a single lead adatom on the hydrogen-terminated (111) surface of silicon (one hydrogen atom per top-layer atom) was studied in r²SCAN+rVV10 (remark: this method missed its lab check on metal adatoms; it has partly or wholly broken a bond of the surface), where its adsorption energy relative to the free atom (negative = bound) equals -1.265 eV.